First-principles data

formula & space group & functional & volume per atom [A^3/atom] \\
\hline
Ga$_{2}$Al$_{2}$NAs$_{3}$ & Pmm2 & LDA & 18.8 \\
Al$_{2}$TaW$_{5}$ & P$\bar{4}$m2 & PBEsol & 15.5 \\
ordered MgZr$_{0.5}$Ti$_{0.5}$ & P4mm & HSE06 & 21.4 \\
GaCu$_{2}$BS$_{4}$ & I$\bar{4}$ & PET-OMAD-S (machine-learned potential) & 15.9 \\